DFT results

With HSE, we obtain for the (001) facet of IrZr in Cmcm, no. 63 (6.5 Å film) a density of states within about 0.2 eV of the Fermi level of 0.451 states/eV per atom.
Calculations on the (010) facet of Rh<sub>5</sub>Si<sub>3</sub> in Pbam, no. 55 (5.1 Å film) with GGA-PBEsol yield a density of states within about 0.2 eV of the Fermi level of 0.684 states/eV per atom.
With GGA-PBEsol, we obtain for the (10-10) surface of GdPdAl in P-62m (18.5 Å film) a density of states within about 0.2 eV of the Fermi level of 0.849 states/eV per atom, a spin polarisation near the Fermi level of -10.22 % and a largest spin moment on one atom of 7.013 μB.
Calculations on the (100) facet of NbTiSb in I4mm, no. 107 (8.8 Å film) with r²SCAN yield a density of states within about 0.2 eV of the Fermi level of 0.844 states/eV per atom.
With GGA-PBEsol, we obtain for the (10-10) facet of Cu<sub>2</sub>Ni<sub>7</sub> in P-62m, no. 189 (11.7 Å film) a density of states within about 0.2 eV of the Fermi level of 1.590 states/eV per atom, a spin polarisation near the Fermi level of -76.95 % and a largest spin moment on one atom of 0.753 μB.
Calculations on the (001) facet of VO in P4/nmm, no. 129 (13.4 Å film) with GGA-PBEsol yield a density of states within about 0.2 eV of the Fermi level of 0.875 states/eV per atom and a spin polarisation near the Fermi level of 26.11 %.
With GGA-PBEsol, we obtain for the (10-10) facet of SnNi<sub>2</sub>Zr in P6<sub>3</sub>/mmc, no. 194 (3.7 Å film) a density of states within about 0.2 eV of the Fermi level of 0.817 states/eV per atom.
With r²SCAN+SOC, we obtain for the (110) surface of SrLaAgIn in F-43m (5.5 Å film) a density of states within about 0.2 eV of the Fermi level of 0.893 states/eV per atom.
Calculations on a (101)-oriented film of MoW<sub>2</sub> (about 12 Å thick ({310} on the underlying cubic axes), with Cr for the outermost W) with GGA-PBEsol yield a density of states within about 0.2 eV of the Fermi level of 0.827 states/eV per atom, a spin polarisation near the Fermi level of 18.45 % and a largest spin moment on one atom of 1.738 μB.
Calculations on In<sub>2</sub>PdRhLa in P4/nmm, no. 129 with OFR2 yield a density of states within about 0.2 eV of the Fermi level of 0.668 states/eV per atom.
With DFT-LDA, we obtain for the (11-20) facet of Al<sub>3</sub>Cu in R-3m, no. 166 (4.2 Å film) a density of states within about 0.2 eV of the Fermi level of 0.439 states/eV per atom.
Calculations on the (010) facet of Al<sub>5</sub>GaLa<sub>2</sub> in Amm2, no. 38 (16.5 Å film) with r²SCAN (remark: doubtful) yield a density of states within about 0.2 eV of the Fermi level of 0.454 states/eV per atom.
Calculations on the (010) facet of FeMnGe in Pmmn, no. 59 (7.5 Å film) with DFT-LDA yield a density of states within about 0.2 eV of the Fermi level of 1.066 states/eV per atom, a spin polarisation near the Fermi level of -40.79 % and a largest spin moment on one atom of 3.410 μB.
Calculations on PtLaAs in I4<sub>1</sub>md, no. 109 with DFT-LDA yield a density of states within about 0.2 eV of the Fermi level of 0.510 states/eV per atom.
Calculations on the (001) facet of AlZr<sub>4</sub> in I4/m, no. 87 (8.5 Å film) with TM yield a density of states within about 0.2 eV of the Fermi level of 1.262 states/eV per atom.
Calculations on a (110)-oriented film of AlZnIr<sub>2</sub> (about 13 Å thick, with Sc for the outermost Ir) with HISS (remark: doubtful) yield a density of states within about 0.2 eV of the Fermi level of 0.313 states/eV per atom.
With r²SCAN, we obtain for the (10-10) surface of NbV5 in P-3m1 (11.1 Å film) a density of states within about 0.2 eV of the Fermi level of 1.523 states/eV per atom.
Calculations on the (11-20) facet of ZrKTe<sub>2</sub> in R3m, no. 160 (8.1 Å film) with r²SCAN yield a density of states within about 0.2 eV of the Fermi level of 0.605 states/eV per atom.
With GGA-PBEsol, we obtain for a (101)-oriented film of Co<sub>2</sub>Fe<sub>6</sub>N (about 8 Å thick (on the ordered crystal's own axes), with Mn for the outermost Co) a density of states within about 0.2 eV of the Fermi level of 0.993 states/eV per atom, a spin polarisation near the Fermi level of -33.58 % and a largest spin moment on one atom of 3.515 μB.
With GGA-PBEsol, we obtain for the (11-20) facet of AgAuPdLa in R3m, no. 160 (11.5 Å film) a density of states within about 0.2 eV of the Fermi level of 0.467 states/eV per atom.
Calculations on AuRhNb in I4mm, no. 107 with HISS yield a density of states within about 0.2 eV of the Fermi level of 0.452 states/eV per atom and a mean Fermi velocity of 4.575 10⁵ m/s.
Calculations on the (100) facet of CuBa<sub>2</sub>N<sub>2</sub> in I4/mmm, no. 139 (8.0 Å film) with r²SCAN yield a density of states within about 0.2 eV of the Fermi level of 0.796 states/eV per atom.
With MS0, we obtain for Au<sub>2</sub>ThSi<sub>2</sub> in I4/mmm, no. 139 a density of states within about 0.2 eV of the Fermi level of 0.302 states/eV per atom.
With GGA-PBEsol, we obtain for the (11-20) facet of Cu<sub>4</sub>Ag<sub>2</sub>Pt in R3m, no. 160 (4.1 Å film) a density of states within about 0.2 eV of the Fermi level of 0.556 states/eV per atom.
Calculations on the (0001) facet of Mo<sub>3</sub>Ta<sub>4</sub> in R-3m, no. 166 (13.1 Å film) with HSE03 yield a density of states within about 0.2 eV of the Fermi level of 0.765 states/eV per atom.
Calculations on Al<sub>4</sub>Rh<sub>3</sub> in R-3m, no. 166 with vdW-DF3-opt1 yield a density of states within about 0.2 eV of the Fermi level of 0.472 states/eV per atom.
With GGA-PBEsol, we obtain for a (10-10)-oriented film of Pt (about 10 Å thick, with Rh for the outermost Pt) a density of states within about 0.2 eV of the Fermi level of 1.774 states/eV per atom.
With GGA-PBEsol, we obtain for the (110) facet of Au<sub>2</sub>Zr in I4/mmm, no. 139 (12.5 Å film) a density of states within about 0.2 eV of the Fermi level of 0.494 states/eV per atom.
With v2-sregTM, we obtain for the (11-20) surface of TaSnSe2 in P63/mmc (5.1 Å film) a density of states within about 0.2 eV of the Fermi level of 0.543 states/eV per atom.
With HSEsol, we obtain for Y5AuCu4 in P4/mmm a density of states within about 0.2 eV of the Fermi level of 0.483 states/eV per atom.
With HISS, we obtain for the (11-20) facet of GaMg<sub>3</sub> in P-6m2, no. 187 (7.9 Å film) (remark: doubtful) a density of states within about 0.2 eV of the Fermi level of 0.296 states/eV per atom.
With MS-B86bl, we obtain for the (10-10) facet of AlPdTi in P6<sub>3</sub>/mmc, no. 194 (7.7 Å film) a density of states within about 0.2 eV of the Fermi level of 0.953 states/eV per atom.